{"compound": "a rearranged form of fluorinated α-Al2O3(1-102), with terminal F and bridging F, after adsorbing 3.3 HF per nm²", "system": "1.22 nm² cell", "method": "r2SCAN+rVV10", "remark": "a rebuilt layer, which a real surface needn't reach; from a provisional projection", "avg. ICOHP (O–Al back bonds, intact), before modification, surface O binding 1 added H [eV]": -6.17, "final-state average ICOHP of the unbroken back bonds to Al of surface O atoms having 1 added H neighbors [eV]": -4.79}